First-principles data

When a Hf atom (bonded to 4 Cl, and to 3 O of the surface) of intact adsorbed HfCl4 on bare anatase TiO2(101) (coverage 0.86 per nm²) is calculated with r2SCAN ΔSCF on r2SCAN+rVV10 geometries (remark: its lab check passed, but had no case like this; its calibration, in a metal, may not carry over; less sure for a transition metal in a compound), the binding energy Eb of the hafnium 4f7/2 level with respect to the vacuum level of the surface without adsorbates (calibrated to one measured line) is 22.44 eV. We ran RPBE on cobalt monoaluminide (CoAl) [No. 221] (uniaxial tension along [100] superimposed on a constant hydrostatic pressure of 4 GPa, other stress components relaxed, stress and strain relative to the hydrostatic state) and found that its true stress at 1% elongation is 1.89 GPa, its true stress at 2.5% elongation is 4.24 GPa, its true stress at 5% elongation is 7.38 GPa, its true stress at 7.5% elongation is 10.0 GPa, its true stress at 10% elongation is 12.4 GPa and its true stress at 12.5% elongation is 13.9 GPa. We ran r2SCAN+rVV10 on a Cl atom (bonded to Ti, and to Hf of the surface; one of 2 alike) of intact adsorbed TiCl4 on fluorinated monoclinic HfO2(001), with 7.6 bridging F per nm² (coverage 0.95 per nm²) (remark: one of several forms of this termination; the surface is metastable, as it has a lower form) and found that its r(Cl-Ti) is 2.38 Å, its d(Cl–Hf_surf) is 2.69 Å and its z coordinate relative to the highest non-hydrogen atom of the slab without adsorbate is 1.3 Å. We ran optB88-vdW//rev-vdW-DF2 on the reaction (CH3)2NNH2* → N(CH3)2* + NH2* on Mo(110) precovered with 2.3 acac per nm² (1.75 nm² cell, acac: acetylacetonate) (remark: the same calculation in rev-vdW-DF2 missed its lab check on clean surfaces' barriers; the layer has a lower arrangement that the search missed; any barrier to entering the layer is left out) and found that its transition-state level on the energy profile, with the gas-phase reactant as zero is -0.77 eV. When the gas-phase dissociative ionization e⁻ + CoCp(CO)(NCMe) → CoCp(CO) + MeCN⁺ + 2 e⁻ (NCMe: acetonitrile) is calculated with B2GP-PLYP-D3(BJ)//ωB97X-D3(BJ) (remark: not checked against measurements; the double hybrid and the other functionals disagree; a ground state's spin is unsure), the thermochemical threshold at 0 K is 13.32 eV. We ran optB88-vdW//rev-vdW-DF2 on the reaction Rh(hfac)(CO)2* → Rh(CO)2* + hfac* on Rh(211) precovered with 11.2 B per nm² (1.78 nm² cell, hfac: hexafluoroacetylacetonate) (remark: the same calculation in rev-vdW-DF2 missed its lab check on clean surfaces' barriers; the surface itself rearranges; DFT didn't follow the whole path) and found that its reaction barrier measured from the adsorbed reactant is 0.81 eV and its transition-state level on the energy profile, with the gas-phase reactant as zero is -2.45 eV. When vacancy-mediated Na diffusion in niobium(III) nitride (NbN) [No. 187] (substituting for Nb, as a complex with a vacant Nb site) is calculated with optB86b-vdW on r2SCAN geometries (remark: not checked against measurements; a structure wasn't relaxed in its final electronic state; activation energies built on it missed their lab check), the migration energy in the (001) plane is 2.58 eV, the upper bound on the 3D migration barrier is 3.74 eV and the E_saddle,max (solute hops) − E_min (solute–vacancy pair) is 0.69 eV. We ran harmonic transition-state theory on optB88-vdW//rev-vdW-DF2 on the reaction CH2CCH* + O* → CHCCH* + OH* on Ir(100) (remark: the same calculation in rev-vdW-DF2 missed its lab check on barriers) and found that its 200 °C forward rate constant per site at unit coverages, log10(k/s⁻¹) is 3.4, its 300 °C forward rate constant per site at unit coverages, log10(k/s⁻¹) is 5.1, its 400 °C forward rate constant per site at unit coverages, log10(k/s⁻¹) is 6.2 and its log10 of the reverse rate coefficient in s⁻¹ per surface site at 300 °C, for unit coverages of the reacting species is 7.8. We ran LAK on r2SCAN geometries on an O atom (neighbours Ga at 1.93 Å (which has 4 O), Ga at 1.96 Å (3 O), Ga at 2.05 Å (4 O), In at 2.31 Å (5 O); 3.44 Å from the defect) at an O vacancy holding one H (charge 0; as H on metal; the missing O was bonded to 2 In and 2 Ga; nearest metals Ga at 1.7 Å, Ga at 2.3 Å, In at 2.4 Å, In at 2.6 Å and Ga at 3.6 Å) in amorphous ternary oxide containing indium and gallium in a mole ratio of 1 to 2 (remark: a learned potential made the glass; it may ionize in a larger cell; this form is never the stable one in HSE06) and found that its s-like net spin within the atom's PAW radius is 0.009 electrons and its p-electron spin moment of the atom within its PAW sphere is 0.047 electrons. When the gas-phase dissociation PdCl2(cod)⁺ → PdCl(cod) + Cl⁺ (cod: 1,5-cyclooctadiene) is calculated with ωB97M-V//ωB97X-D3(BJ) (remark: not checked against measurements), the energy change on dissociation at 0 K is 7.21 eV. When Zn-for-Si substitution at the Si-terminated CoSi2(111)/Ta-terminated TaN(0001) (WC-type) CSL interface (most open Si site substituted (one solute per 0.86 nm²), 7:12 commensurate cells, misorientation 10.9°, TaN strains -2.2% and -2.2%) is calculated with r2SCAN meta-GGA (remark: not checked against measurements; an idealized interface, with no sites tried inside the TaN), the ΔE_seg from a substitutional site in bulk CoSi2 (negative = attractive) is 0.35 eV. When a shorted capacitor of wurtzite Al0.67Sc0.33N (0001) between Ti-ended TiN(111) electrodes (8 cation planes thick, ordered alloy with zigzag chains of the rarer cation, rock-salt TiN strained to fit the film, abrupt single-domain model, with W in place of the metal of the electrode's first plane at its top interface, at the top electrode) is calculated with LDA on r2SCAN+rVV10 geometries (remark: the same calculation in r2SCAN+rVV10 missed its lab check; the electrode is strained by up to 5.6%; an electrode reconstructed; includes any change in the interface's bonding), the ferroelectric modulation of the electron barrier height (polarisation away from minus towards the electrode) is -0.62 eV. When Hf substituting for Si paired with Zr substituting for Si in alpha-quartz silicon(IV) oxide [No. 154] (ground-state structure at each charge state q) is calculated with DD-r2SCAN (remark: the supercell may bias an open shell's anisotropy; depends on the cell's size; not checked against measurements), the strain derivative of the defect formation energy, dE_f/dε, for biaxial tension in the (001) plane, q = +1, EF at the VBM is -106 meV/%, the strain derivative of the defect formation energy for uniaxial stress along [100] (tensile strain positive), charge state +1, EF at the VBM, minimum over defect orientations is -91 meV/% and the strain coefficient of the formation energy (tension positive) for uniaxial loading along [100] with free lateral relaxation, most positive over orientations, charge +1, Fermi level at EV is -4 meV/%. When a Fe adatom on Au(100) is calculated with transition-state theory on r2SCAN+rVV10 (remark: this method missed its lab check on barriers; the prefactor is assumed, and may be tenfold off), the rate per path of the adatom exchange mechanism with a surface-layer atom at 25 °C is 2.6e+08 s⁻¹, the rate per path of the adatom exchange mechanism with a surface-layer atom at 100 °C is 1.9e+09 s⁻¹, the rate per path of the adatom exchange mechanism with a surface-layer atom at 250 °C is 1.9e+10 s⁻¹ and the rate per path of the adatom exchange mechanism with a surface-layer atom at 400 °C is 6.9e+10 s⁻¹. We ran HSE06 hybrid DFT on As substituting for O in wurtzite zinc monoxide [No. 186] (N↑ − N↓ equivalent to 2 μB at q = +1 and 1 μB at q = 0) (remark: such barriers missed their lab check, and real ones can be far lower) and found that its Marcus electron-capture barrier, q = +1 is 0.11 eV and its Marcus barrier for hole capture in charge state 0 is 0.18 eV. When I atom adsorbed on the mixed Al/Ni-terminated NiAl(110) surface with 7.5 I/nm² preadsorbed (lateral cell area: 0.94 nm²) is calculated with rev-vdW-DF2 (remark: this method missed its lab check on clean surfaces; the layer rearranges into a higher form than its reference, and a lower one may exist), the E_ads (negative if bound) is -1.64 eV and the change in adsorption energy relative to the clean surface (positive = weaker binding) is 1.09 eV. When a 3-atom iridium nucleus on the clean monoclinic WO3(001) surface (before reaction with the surface) is calculated with r2SCAN+rVV10 (remark: this method missed its lab check), the energy of the non-flat (heaped or upright) geometry referenced to the flat-lying geometry is 0.72 eV. When N on O's site in amorphous In-Ga-Zn oxide (In:Ga:Zn = 1:2:1) (at an O site originally bonded to Ga at 1.82 Å, Ga at 1.87 Å, In at 2.08 Å) is calculated with r2SCAN meta-GGA (remark: a learned potential made the glass; not checked against measurements, and a related check on crystals missed; a single hole may be bound too weakly; one site in one model; includes a lasting rearrangement of the glass), the (+1/0) charge transition level below the CBM is 1.20 eV and the (+1/0) charge transition level above the VBM is 0.40 eV. When the reaction Al* + F* + HI(g) → AlI* + HF(g) at a top Al atom (originally bonded to 3 F and 3 O) on fluorinated alpha-Al2O3(0001), 10.2 F/nm² (1.37 nm² supercell with the surface rebuilt) is calculated with rev-vdW-DF2//r2SCAN+rVV10 (remark: not checked against measurements; the surface has many rebuilt forms, and lower ones may exist), the reaction energy of ligand uptake is 0.01 eV. We ran RPBE on r2SCAN geometries on an interstitial Ga atom in vanadium(III) nitride (VN) [No. 187] (remark: not checked against measurements) and found that its Ga defect formation energy (reference: elemental bulk Ga) is 10.44 eV. We ran DFT-LDA on polar orthorhombic (Pca21) HfO2 with Sn on 6.25% of the cation sites (biaxially strained (+2%) (111) film, single Hf30Sn2O64 SQS, coherent polarization reversal through the tetragonal structure) (remark: the same calculation in r2SCAN+rVV10 missed its lab check; the tetragonal structure is distorted; real films switch at far lower fields) and found that its intrinsic Ec from the steepest slope of the path (forward) is 13.4 MV/cm and its intrinsic Ec from the steepest slope of the path (backward) is 18.1 MV/cm. We ran B3LYP-D4/C-PCM on the first transition state in the aqueous cleavage of the Si-O bond of Si(OH)3-OTi(OH)3 (a cluster model of a silicate of Ti) by HF with H3O⁺ (3 further explicit waters, etchant at 1 mol/L, its parts already together, associative path; at this point: Si-F forms and H transfer) and found that its length of the Si–O bond to the leaving group is 1.651 Å, its imaginary frequency (absolute value) is 194 1/cm, its forming Si–F bond distance is 2.210 Å and its attack angle relative to the bond to the leaving group is 82 °. When an O atom (bonded to 1 Ga and 2 Zn at 1.81 to 1.92 Å) in amorphous ternary oxide containing gallium and zinc in a mole ratio of 1 to 5 (non-defective cell, melt-quench realization 4) is calculated with r2SCAN with semicore states (remark: such values missed their lab check; a learned potential made the glass), the ¹⁷O QCC (C_Q) is -4.41 MHz. We ran DFT (PBEsol) on the band of the rock of NH2 bonded to Ge (one mode per cell) at the reacting site after the step NH3(g) → NH2* + H* (at neighbouring atoms of two dimers in one row (bare Ge and bare Ge)) on clean, 2×1-reconstructed (001) face of silicon (A_cell = 2.4 nm²) (remark: not checked against measurements; the product may have lower forms; rough, from few k-points) and found that its in-plane IR intensity per cell (x + y) is 61 km/mol. When a Zn atom (bonded to 4 O at 1.92 to 1.96 Å) in amorphous ternary oxide containing gallium and zinc in a mole ratio of 1 to 2 (non-defective cell, melt-quench realization 3) is calculated with LAK on r2SCAN geometries (remark: such values missed their lab check; a learned potential made the glass), the ⁶⁷Zn quadrupole coupling constant (C_Q) is 20.7 MHz. When an O atom (bonded to 4 In; 2.93 Å from the defect) at an O vacancy holding one H (charge +1; as H on metal; the missing O was bonded to 2 In and 1 Ga; nearest metals Ga at 1.9 Å, In at 2.1 Å, In at 2.7 Å, In at 3.3 Å and In at 3.5 Å) in amorphous ternary oxide containing indium and gallium in a mole ratio of 2 to 1 is calculated with r2SCAN meta-GGA (remark: such values missed their lab check; a learned potential made the glass), the ¹⁷O QCC (C_Q) is 1.94 MHz and the quadrupolar asymmetry parameter ηQ is 0.57. We ran LAK on r2SCAN geometries on an O atom (bonded to 3 Ga at 1.84 to 1.95 Å) (the higher in coupling of 2 such) in amorphous ternary oxide containing indium and gallium in a mole ratio of 1 to 5 (non-defective cell, melt-quench realization 7) (remark: such values missed their lab check; a learned potential made the glass) and found that its ¹⁷O QCC (C_Q) is 5.04 MHz. We ran rev-vdW-DF2 on the reaction Co(tmeda)Cl2* → Co(CH3N(CH3)CH2CHN(CH3)CH3)Cl2* + H* on Si-terminated CoSi2(111) precovered with 6.1 I per nm² (1.49 nm² cell, tmeda: tetramethylethylenediamine) (remark: this method missed its lab check on clean surfaces' barriers; the barrier may be too high, as the path starts above the reactants' lowest state; the layer rearranges into a higher form than its reference, and a lower one may exist; the search may have missed a lower arrangement of the layer) and found that its transition-state level on the energy profile, with the gas-phase reactant as zero is 1.94 eV. We ran r2SCAN+rVV10 on the etch step (*Sb)2(*SbBr)GaBr → the surface without it + GaBr(g) (GaBr leaving; once the site has reacted with 1 Br2) on bare GaSb(110) (1.58 nm² cell) (remark: not checked against measurements) and found that its net reaction energy after product desorption is 2.07 eV and its desorption energy of the volatile product is 1.12 eV. We ran r2SCAN+rVV10 on CoCp(CO)2 adsorbed on fluorinated monoclinic ZrO2(-111), with 18.0 F per nm² (coverage 0.75 per nm², intact) (remark: not checked against measurements; the surface is metastable, as it has a lower form; a bond of the surface opens) and found that its adsorption energy E_ads (negative = exothermic) is -0.90 eV. When Ti72N18O10 (amorphous) (liquid-quenched, without atomic vibrations) is calculated with PBEsol + Kubo-Greenwood (remark: the same calculation in r2SCAN missed its lab check on glasses; a learned potential made the glass), the residual resistivity is 194 μΩ cm. When the reaction H2O(g) + C2H5* → OH* + C2H6(g) (exchange with a surface group; the molecule's H atom bonds to the surface group's C atom, and the rest of the molecule stays on the surface) at a surface Ga atom on otherwise clean GaN(11-20) surface (H* on an N next to the site, 1.14 nm² cell) is calculated with r2SCAN+rVV10, the ZPE correction to the activation barrier, relative to the adsorbed state is -0.16 eV, the zero-point vibrational contribution to the energy of the activated complex, relative to the separated reactants is -0.03 eV, the zero-point energy correction to the adsorption energy before reaction is 0.12 eV and the change in zero-point energy from the separated reactants to the separated products is 0.06 eV.